Compound  Case  Method  Remark  Result
OH-terminated m-HfO2(-111) (terminal OH: 2.3 nm⁻², bridging OH: 2.3 nm⁻²)  surface O atom (bonded to 2 H and Hf; donating an H bond to O; 0.1 Å above the adsorbate-free surface's top heavy atom) beside reacted HCl (split into Cl (on Hf) and H (on O)), coverage 0.76 per nm²  HSE06 ΔSCF on r2SCAN+rVV10 geometries  its lab check passed, but had no case like this; other products may be lower  O 1s binding energy (referenced to the vacuum level of the adsorbate-free surface, calibrated to one measured line) 538.79 eV; O 1s relative binding energy (substrate line set to zero) 3.59 eV
hydroxylated α-cristobalite SiO2(101) (single silanols, 4.9 OH/nm²)  surface O atom (bonded to H and Si, and to Hf of the adsorbate; level with the adsorbate-free surface's top heavy atom) beside the adsorbed product of the step O-Hf(C5H5)(NMe2)2* + H2O → O-Hf(NMe2)2(OH)* + CpH (earlier: HfCp(NMe2)3 binds at O-H and loses NMe2 as HNMe2), coverage 0.61 per nm²  HSE06 ΔSCF on r2SCAN+rVV10 geometries  its lab check passed, but had no case like this; the product may have lower forms  O 1s binding energy (referenced to the vacuum level of the adsorbate-free surface, calibrated to one measured line) 539.35 eV; O 1s relative binding energy (substrate line set to zero) 1.40 eV
bare alpha-Al2O3 (0001)  surface O atom (bonded to 3 Al, and to Al of the adsorbate; 0.1 Å below the adsorbate-free surface's top heavy atom; one of 3 alike) beside intact adsorbed AlCl3, coverage 0.73 per nm²  r2SCAN ΔSCF on r2SCAN+rVV10 geometries  its lab check passed, but had no case like this  O 1s binding energy (referenced to the vacuum level of the adsorbate-free surface, calibrated to one measured line) 536.53 eV; O 1s relative binding energy (substrate line set to zero) 1.19 eV; initial-state part of BE(O 1s) − BE(substrate O 1s) 0.95 eV; final-state term of ΔEB(O 1s) relative to the substrate peak 0.24 eV
gaseous tetracarbonylnickel (Ni(CO)4)  O atom (bonded to C; one of 4 alike), isolated molecule  PBEsol ΔSCF on r2SCAN+rVV10 geometries  its lab check passed, but lacked some of these elements  O 1s BE (vs. E_vac, one-point calibration to experiment) 540.31 eV; O 1s chemical shift referenced to the oxygen atom bonded to 2 H in the free H2O molecule 0.41 eV